Computed values

In the lab, Al2O3 (phase not stated) shows a mean surface energy of 0.9 J/m². At the LDA level, the (100) surface of theta-Al2O3 (C2/m) (17.0 Å film) shows a surface formation energy of 0.90 J m⁻².
At the PBE0@PBE level, Ba₂SnPbO₆(100) surface (I4/m, #87) (8.9 Å thick) shows an ionization potential (IP) of 7.56 eV.
According to LDA, Ga2AlInO6 (R3) (remark: doubtful: it includes the strain energy of another functional's geometry) has an E_form of -2.42 eV atom⁻¹.
In the lab, TiO2 (P21/c) shows a density of 4.72 g/cm³ (akaogiite). At the GGA-PBEsol level, baddeleyite-type TiO2 (P21/c) shows a cell length a of 4.783 Å, a b lattice parameter of 4.864 Å, a cell length c of 5.004 Å, a mass density of 4.628 g/cm3, an average nearest-neighbor distance ⟨dNN⟩ of 1.911 Å and a lattice angle β of the conventional cell of 100.0 °.
According to LDA, low-cristobalite GaPO₄(110) surface (9.7 Å thick) has an ionization potential (IP) of 8.39 eV.
According to r2SCAN+rVV10, a neutral Y-on-La antisite (site 2 of 3) in La3YO6 (Cm) (30-atom cell, from the pure elements) (remark: doubtful: it includes the strain energy of another functional's geometry) has a defect formation enthalpy ΔHf of -0.58 eV.
At the LDA level, neutral V_Ag (site 2 of 2) in Ag₃Cu₃Sn₂ (Pmm2, #25) ((100) biaxial strain ε = -0.75% (indexed on the ordered crystal's axes), 32 atoms per cell) shows an average DOS within approximately ±0.4 eV of the Fermi level of 0.266 states/eV per atom.
At the GGA-PBEsol level, O_N (site 3 of 4) in GeSi₂N₄ (P2₁/m, #11) (substituted fraction x = 1/16) shows a cell length a of 7.804 Å, a b lattice parameter of 2.955 Å, a cell length c of 7.822 Å, an average distance from the dopant site to its 3 nearest neighbors of 1.879 Å and a relative change in volume per atom of 1.282 %.